We ran RPBE on the (001) surface of ZrRh2SnSb2 in P-4m2 and found that its RPBE-calculated hydrogen adsorption energy ΔE_H* is 0.00 eV.
When the (111) surface of CoGa3 in P42/mnm is calculated with RPBE (remark: relaxed again to a volume 8% larger than its try's), the RPBE-calculated hydrogen adsorption energy ΔE_H* is -0.18 eV.
We ran RPBE on the (100) facet of iridium palladium antimonide Ir3Pd13Sb16 in #10 and found that its RPBE-calculated hydrogen adsorption energy ΔE_H* is -0.08 eV, its RPBE-calculated sulfur adsorption energy ΔE_S* is 0.01 eV and its hydrogen adsorption energy minus sulfur adsorption energy calculated with the RPBE functional is -0.09 eV.
We ran RPBE on a (11-22)-oriented low-temperature phase manganese bismuth surface in #194 (slab: large) and found that its RPBE-calculated hydrogen adsorption energy ΔE_H* is 0.26 eV, its RPBE-calculated sulfur adsorption energy ΔE_S* is -0.73 eV and its hydrogen adsorption energy minus sulfur adsorption energy calculated with the RPBE functional is 1.00 eV.
When the (112) facet of NiPt6Al intermetallic in #123 is calculated with RPBE, the RPBE-calculated hydrogen adsorption energy ΔE_H* is -0.44 eV, the RPBE Ead(OH) is 0.02 eV and the ΔE_H* − ΔE_OH* from RPBE is -0.46 eV.
We ran RPBE on the (100) facet of potassium strontium tin oxide K2SrSnO4 in #82 (remark: relaxed again to a volume 8% larger than its try's) and found that its RPBE-calculated hydrogen adsorption energy ΔE_H* is -0.29 eV.
When a (100)-oriented AsGa4P3 surface in #215 is calculated with RPBE, the RPBE-calculated hydrogen adsorption energy ΔE_H* is 0.34 eV.
When the (001) facet of TaMnGa4Al2 intermetallic in #115 is calculated with RPBE, the RPBE-calculated hydrogen adsorption energy ΔE_H* is -0.36 eV.
We ran RPBE on the (201) surface of Mn5Ga2Ge in P4/mmm (slab: large) (remark: relaxed again into space group P4mm) and found that its RPBE-calculated hydrogen adsorption energy ΔE_H* is -0.65 eV, its RPBE-calculated nitrogen adsorption energy ΔE_N* is -1.02 eV and its hydrogen adsorption energy minus nitrogen adsorption energy calculated with the RPBE functional is 0.37 eV.
We ran RPBE on the (10-110) facet of magnesium manganese nitride MgMn4N5 in #166 and found that its RPBE-calculated hydrogen adsorption energy ΔE_H* is -0.61 eV.
When the (112) facet of Pt2MnAl intermetallic in #139 is calculated with RPBE, the RPBE-calculated hydrogen adsorption energy ΔE_H* is -0.23 eV.
When a (001)-oriented BNNiTh surface in #129 is calculated with RPBE, the RPBE-calculated hydrogen adsorption energy ΔE_H* is 0.17 eV.
When a (011)-oriented AlCuNi2Pt9Zn3 surface in #47 is calculated with RPBE, the RPBE-calculated hydrogen adsorption energy ΔE_H* is -0.49 eV, the RPBE Ead(OH) is -0.01 eV and the ΔE_H* − ΔE_OH* from RPBE is -0.48 eV.
We ran RPBE on the (110) surface of NiRhAl2 in Fm-3m and found that its RPBE-calculated hydrogen adsorption energy ΔE_H* is -0.20 eV.
When the (10-13) facet of MnAu3Sn4 intermetallic in #164 is calculated with RPBE, the RPBE-calculated hydrogen adsorption energy ΔE_H* is 0.18 eV, the RPBE Ead(CO) is -0.68 eV and the ΔE_H* − ΔE_CO* from RPBE is 0.85 eV.
When the (100) facet of MnCoNiGa intermetallic in #129 is calculated with RPBE, the RPBE-calculated hydrogen adsorption energy ΔE_H* is -0.70 eV, the RPBE-calculated nitrogen adsorption energy ΔE_N* is -0.62 eV and the hydrogen adsorption energy minus nitrogen adsorption energy calculated with the RPBE functional is -0.08 eV.
When the (119) facet of Pd8Au7In3 intermetallic in #38 is calculated with RPBE, the RPBE-calculated hydrogen adsorption energy ΔE_H* is -0.26 eV.
When the magnesium titanium nickel antimonide MgTiNi2Sb2 in #122 is calculated with RPBE, the RPBE-calculated hydrogen adsorption energy ΔE_H* is -0.66 eV.
When the (201) facet of chromium cobalt boride Cr2CoB2 in #127 is calculated with RPBE, the RPBE-calculated hydrogen adsorption energy ΔE_H* is -0.56 eV, the RPBE-calculated nitrogen adsorption energy ΔE_N* is -0.89 eV and the hydrogen adsorption energy minus nitrogen adsorption energy calculated with the RPBE functional is 0.33 eV.
We ran RPBE on Mo5ReSbTe7 in P1 (slab: large) and found that its RPBE-calculated hydrogen adsorption energy ΔE_H* is -0.27 eV, its RPBE-calculated chlorine adsorption energy ΔE_Cl* is -0.89 eV and its hydrogen adsorption energy minus chlorine adsorption energy calculated with the RPBE functional is 0.62 eV.
We ran RPBE on the (110) facet of manganese titanium nitride Mn2TiN3 in #139 (slab: large) and found that its RPBE-calculated hydrogen adsorption energy ΔE_H* is 0.24 eV.
When a (001)-oriented BNTi2 surface in #47 (slab: large) is calculated with RPBE, the RPBE-calculated hydrogen adsorption energy ΔE_H* is 0.07 eV.
We ran RPBE on the (101) facet of titanium zinc antimonide TiZnSb2 in #122 (remark: relaxed again to a volume 11% larger than its try's) and found that its RPBE-calculated hydrogen adsorption energy ΔE_H* is -0.21 eV.
We ran RPBE on a (001)-oriented NNaS25Ta4Ti9 surface in #1 (remark: relaxed again to a c axis 12% longer than its try's) and found that its RPBE-calculated hydrogen adsorption energy ΔE_H* is -0.12 eV, its RPBE Ead(OH) is 1.02 eV and its ΔE_H* − ΔE_OH* from RPBE is -1.14 eV.